Calculated properties

HSE06 hybrid DFT gives a platinum–gallium defect pair (Pt_Si–Ga_Si) in diamond cubic Si (Fd-3m, #227) (charge 0, spin 1/2, about Cs symmetry, nucleus: Si with 4 Si at 2.35 to 2.36 Å, 5.88 Å from the atom with the most spin, mean of 2 alike) (remark: the isotropic part lacks core polarization) a ²⁹Si isotropic hyperfine coupling constant of -20.7 MHz and an anisotropic part b of the silicon-29 hyperfine interaction (where A∥ = a + 2b) of -3.91 MHz.

HSE06 hybrid DFT predicts that a calcium–beryllium defect pair (Ca_Ga–Be_Ga) in α-GaN (in its lowest form at each charge) (remark: the pair may not be bound; its two charges lie on unlike sites or axes; not checked against measurements) has an ε(-1/-2) − E_VBM at ΔV/V = -1.5% (hydrostatic) of 1.461 eV, an ε(-1/-2) − E_VBM at ΔV/V = +1.5% (hydrostatic) of 1.410 eV, a CTL (-1/-2) referenced to the valence band edge, -2% in-plane biaxial strain on (001) of 1.465 eV, a CTL (-1/-2) referenced to the valence band edge, +2% in-plane biaxial strain on (001) of 1.234 eV, a Fermi level above E_V at which the stable charge state changes between -1 and -2, for the lowest-energy defect orientation at -1% strain under uniaxial stress along [100] of 1.402 eV and a Fermi level above E_V at which the stable charge state changes between -1 and -2, for the lowest-energy defect orientation at +1% strain under uniaxial stress along [100] of 1.395 eV.

ωB97X-D3(BJ) gives gaseous SiH3OCH2CH3 a dipole moment of 1.22 D.

harmonic transition-state theory on RPBE//rev-vdW-DF2 predicts that dissociation of adsorbed Zr(C2H5)Br3 into Zr(C2H4)Br3* and H* on Al-terminated ZrAl3(110) (D0₂₃ structure) (remark: the barrier may be too low, as DFT didn't follow the whole path) has a log10 of the forward rate coefficient in s⁻¹ at 200 °C of 7.3, a log10 of the forward rate coefficient in s⁻¹ at 300 °C of 8.3, a log10 of the forward rate coefficient in s⁻¹ at 400 °C of 9.0 and a log10 of the reverse rate constant in s⁻¹ at 300 °C, per site at unit coverages of 7.8.

RPBE on rescaled r2SCAN geometries gives cleavage on the (210) plane of TiC (Fm-3m, #225) (cut between atomic planes 0.97 Å apart, with Ti and C outermost on both sides) (remark: not checked against measurements; may depend on the slab's thickness) a relaxed cleavage energy (sum over both faces, 1×1 cell) of 4.75 J/m^2.

r2SCAN on HSE06 geometries predicts that a fluorine–calcium defect pair (F_O–Ca_Y) in cubic Y2O3 (Ia-3, #206) (charge +1, spin 1/2, on the Y site with 6 O at a mean 2.28 Å, about C1 symmetry, nucleus: F with 3 Y at 2.34 to 2.47 Å and 1 Ca at 2.43 Å, part of the defect, 3.65 Å from the atom with the most spin) (remark: in a test radical the isotropic part was over 25% off the all-electron value) has an isotropic ¹⁹F hyperfine coupling constant of -0.79 MHz and an axial component b of the fluorine-19 hyperfine interaction (A∥ = a_iso + 2b) of 0.83 MHz.

r2SCAN-D4//ωB97X-D3(BJ) predicts that the addition reaction OsO4 + HI → OsO3(OH)I in the gas phase (remark: not checked against measurements) has a 298 K activation enthalpy for the singlet channel measured from the separated-reactant asymptote of 60.3 kJ/mol.

HSE06 hybrid DFT gives interstitial nitrogen in an amorphous ZrO2 stack between TiN(001) electrodes, enriched by 5.2 O per nm² (0.9 Å from the electrode's outer plane at interface 1, 8.6×10¹³ per cm²) (remark: one site in one model; not checked against measurements) a defect formation energy at the electrode Fermi level, referenced to N2 molecules of 1.84 eV.

HSE06 on r2SCAN geometries gives SiGe (F-43m) with Cd on 6.25% of the Ge sites (1.5×10²¹ cm⁻³) (ordered alloy, periodic array of neutral dopants, at the undoped r2SCAN lattice, no spin-orbit coupling) (remark: not checked against measurements) a free-hole count per dopant of 2 and a calculated E_g (undoped host) of 1.091 eV.

HSE06 hybrid DFT gives a zirconium–fluorine defect pair (Zr_Al–F_O) in α-Al2O3 (R-3c, #167) (charge -1, spin 1/2, about C1 symmetry, nucleus: O with 3 Al at 1.81 to 1.98 Å and 1 Zr at 2.15 Å, 2.15 Å from the atom with the most spin) a ¹⁷O isotropic hyperfine coupling constant of -5.59 MHz, an A_dip(¹⁷O) (A∥ = A_iso + 2A_dip) of -5.85 MHz, a ¹⁷O quadrupolar coupling constant C_Q of 2.88 MHz, a η_EFG of 0.38, a N↑ − N↓ in the atom's Voronoi cell of 0.048 electrons and an atomic s spin population ρ_s (PAW sphere) of 0.001 electrons.

HSE06 hybrid DFT gives cerium replacing strontium (Ce_Sr) in cubic SrTiO3 (Pm-3m, #221) (remark: less sure for a partly filled d or f shell; the host's gap is unsure; not checked against measurements) a transition level ε(2+/+) measured from the VBM of 1.39 eV and a transition level ε(2+/+) measured down from the CBM of 1.95 eV.

HSE06 on r2SCAN geometries predicts that an O atom (bonded to 2 In and 1 Zn; 3.34 Å from the defect) at an O vacancy holding one H (charge +1; as H on metal; the missing O was bonded to 3 In and 1 Zn; nearest metals In at 2.1 Å, In at 2.2 Å, In at 2.5 Å, Zn at 2.7 Å and In at 3.6 Å) in a-InZnO (In:Zn = 2:1) (remark: such values missed their lab check; a learned potential made the glass; includes a lasting rearrangement of the glass) has a nuclear quadrupole coupling constant C_Q of ¹⁷O of 5.17 MHz.

B2GP-PLYP-D3(BJ)//ωB97X-D3(BJ) predicts that the gas-phase dissociative ionization e⁻ + SiCl3(hfac) → SiCl3⁺ + hfac + 2 e⁻ (hfac: hexafluoroacetylacetonato) (remark: not checked against measurements) has a reaction threshold energy from thermochemistry at 0 K of 12.20 eV.

r2SCAN on HSE06 geometries predicts that a tin–lutetium defect pair (Sn_Hf–Lu_Hf) in monoclinic HfO2 (P21/c, #14) (charge +1, spin 1, about C1 symmetry, nucleus: O with 1 Sn at 2.01 Å, 1 Hf at 2.10 Å, 1 O at 2.26 Å and 1 Lu at 2.38 Å, 2.98 Å from the atom with the most spin) (remark: in a test radical the isotropic part was over 25% off the all-electron value) has a ¹⁷O isotropic hyperfine coupling constant of -27.2 MHz and an A_dip(¹⁷O) (A∥ = A_iso + 2A_dip) of -26.9 MHz.

DD-PBE0 on HSE06 geometries predicts that N on O's site next to Ti on Mg's site in MgO (Fm-3m) (charge -1, spin 1, about C2 symmetry, nucleus: Ti with 1 N at 2.08 Å and 5 O at 2.19 to 2.20 Å, part of the defect and with the most spin) (remark: transition-metal guests' couplings missed their lab check; the orbital term is left out, and may be large) has an axial component of the ⁴⁷Ti hyperfine tensor, (A∥ − a_iso)/2 of -5.99 MHz.

r2SCAN on r2SCAN+rVV10 geometries predicts that an N atom (bonded to H and 2 Si, and to Ga of the surface) of intact adsorbed SiMe3(NHSiMe3) on clean GaAs(110) (coverage 0.74 per nm²) has a ground-state partial charge on N from Bader analysis of -1.90 e, a Bader charge on N in the core-hole state, including the charge of the hole of -1.57 e and a screening electrons gained by the adsorbate with the core hole (Bader count, which overstates charge transfer) of 0.25.

r2SCAN with half a core hole gives an O atom (of a hydroxyl; neighbours Zn at 1.91 Å (which has 4 O), Zn at 1.96 Å (4 O); H at 0.984 Å; 0.98 Å from the defect) at interstitial H (charge +1; as a hydroxyl; nearest metals Zn at 2.3 Å, Zn at 2.4 Å, Ga at 2.5 Å, Zn at 2.8 Å and Zn at 3.0 Å) in a-GaZnO (Ga:Zn = 1:2) (remark: such values missed their lab check; a learned potential made the glass) an O K-edge XAS onset shift vs. the same atom in the defect-free structure of 1.94 eV and a shift in the center of gravity of the O K-edge absorption relative to the same atom without the defect of 1.67 eV.

r2SCAN meta-GGA gives GaSb (F-43m) with a substitutional silicon concentration of 1.1×10²¹ cm⁻³ (6.25% of the gallium sublattice) (periodic array of neutral dopants, at the undoped r2SCAN+rVV10 lattice) (remark: rough, as the carriers share unlike valleys) an average linear lattice expansion if the cell were free to relax of 0.184 % and a linear lattice dilation per unit dopant density of 1.68 Å3.

harmonic transition-state theory on rev-vdW-DF2 gives the decomposition of surface-bound IrF6 to surface-bound IrF5 and F on Ir(211) with 7.3 coadsorbed NH per nm² (1.09 nm² cell) (remark: this method missed its lab check on clean surfaces' barriers; the layer rearranges into a higher form than its reference, and a lower one may exist; may be too fast, as any rise to the separated fragments isn't counted) a log10 of the reactive sticking coefficient at 300 °C, neglecting site blocking by the layer of 0.0.

rev-vdW-DF2 gives CH3O adsorbed on Mo(110) precovered with 1.8 CH2CHCHCH2 per nm² (1.12 nm² cell) (remark: the layer has a lower arrangement that the search missed) a net atoms-in-molecules (AIM) charge of the adsorbate of -0.64 e, an adsorbate-induced work function change of -0.35 eV and a top harmonic vibrational frequency of the adsorbed species of 2990 1/cm.

PBEsol on rescaled r2SCAN geometries gives a free-standing 2.91 nm thick (110) film of OsSi (Pm-3m, #221) (14 atomic layers) (remark: this method missed its lab check on elements' work functions) a workfunction ϕ of 5.14 eV.

HSE06 hybrid DFT predicts that an adjacent Zr-on-Mo and O-on-S substitution pair in suspended monolayer 2H-MoS2 (remark: a lower bound, as the guest's own compounds aren't counted; not checked against measurements) has a defect formation energy (DFE) at q = 0, Mo-rich, with Zr relative to hcp Zr and O relative to O2 gas of -3.21 eV and a defect formation energy (DFE) at q = 0, S-rich, with Zr relative to hcp Zr and O relative to O2 gas of -4.68 eV.

optB88-vdW//rev-vdW-DF2 predicts that the reaction N2H4* → NH2NH* + H* on Ru(0001) precovered with 1.3 hfac per nm² (1.59 nm² cell, hfac: hexafluoroacetylacetonate) (remark: the same calculation in rev-vdW-DF2 missed its lab check on clean surfaces' barriers) has an activation barrier relative to the adsorbed reactant of 1.22 eV and a reverse activation energy relative to the separately adsorbed products of 1.56 eV.

r2SCAN+rVV10 gives polar o-ZrO2 with 12.5% of the cations replaced by Ti ((111) film at +2% biaxial strain, one quasi-random Zr28Ti4O64 cell, uniform polarization reversal through the tetragonal structure) (remark: this method missed its lab check; the polar phase is strongly distorted; real films switch at far lower fields) an intrinsic switching field from the maximum slope of the energy path, forward of 5.0 MV/cm and an intrinsic coercive field for backward switching, from the steepest slope of the energy path of 5.3 MV/cm.